Computed values

When gaseous Mg(EtCp)(OH)⁻ (doublet, anion of: (ethylcyclopentadienyl)(hydroxo)magnesium) is calculated with ωB97X-D3(BJ) (remark: the ion is at best metastable), the Hirshfeld charge on the Mg atom is 0.06 e, the Hirshfeld charge on the ethylcyclopentadienyl ligand is -0.60 e, the Hirshfeld charge on the hydroxo ligand is -0.46 e, the Hirshfeld spin population on the Mg atom is 0.76, the Hirshfeld spin population on the ethylcyclopentadienyl ligand is 0.16 and the Hirshfeld spin population on the hydroxo ligand is 0.08.